Calculations on a ZnAu₂SnS₄(103) slab in I4̄, no. 82 with r²SCAN+rVV10 (remark: perhaps lowered by a distortion) yield a surface formation energy of 0.41 J/m2.
With r²SCAN+rVV10, we obtain for ordered In₀.₅Ga₀.₅As in Pca2₁, no. 29 a compression modulus of 67 GPa.
With TDDFT on the F centre (PBE0, in an embedded cluster), we obtain for Rb₂MgBr₄ in I4/mmm, no. 139 a mean F-center absorption energy (TDDFT) of 2.42 eV, a F-centre excitation energy (lowest band component, TD-DFT) of 2.06 eV and a F-center band splitting (TDDFT) of 0.53 eV.
With r2SCAN, we obtain for BiZnCl4 in P4/nnc a crystal density of 4.04 g/cm^3, a decomposition energy (negative if stable) of 10 meV per atom and a cohesive energy of 2.68 eV/atom.